Simulation summary

Compound  Symmetry  Case  Functional  Remark  E_strain at tensile strain ε = 9.1% [meV/atom]
AlN  P6_3mc, no. 186  ordered substitutional alloy with B occupying 1/8 of the Al sites, wurtzite phase, neutral Al7BN8 cell with P3m1 symmetry, under uniaxial tensile stress in the [0001] direction  DFT (r2SCAN)  past the peak, where the crystal may have given way  86.9